compound & space group & system & method & remark & Fermi contact term of the ¹¹⁹Sn hyperfine interaction [MHz] & axial component b of the tin-119 hyperfine tensor (A∥ = A$_{iso}$ + 2b) [MHz] \\
\hline
rutile tin dioxide & P4$_{2}$/mnm & point defect Sc$_\text{Sn}$, charge 0, spin 1/2, about Cs symmetry, nucleus: Sn with 6 O at 2.04 to 2.07 Å, 4.71 Å from the atom with the most spin & DD-PBE0 on HSE06 geometries & the isotropic part lacks core polarization & 12.6 & 0.26 \\